formula & symmetry & theory & remark & Seebeck coefficient at zero doping and 300 K with 1/τ(E) ∝ DOS(E) [uV/K] & Seebeck coefficient at zero doping and 600 K with 1/τ(E) ∝ DOS(E) [uV/K] & Seebeck coefficient at zero doping and 900 K with 1/τ(E) ∝ DOS(E) [uV/K] \\
\hline
Bi$_{2}$SeS$_{2}$ & #71 & r2SCAN with spin–orbit coupling & The undoped crystal's own electrons and holes change the coefficient by 10 μV/K or more up to 10¹⁹ per cm³ at 600 K and up to 10²⁰ at 900 K, and the second set's often at heavier doping and lower temperature too. Those values, of which some even have their sign reversed, hang on the gap, and on giving electrons and holes the same relaxation time. r2SCAN usually makes a gap too narrow. HSE06 gives these bands a gap of 0.41 eV & -133 & -144 & -143 \\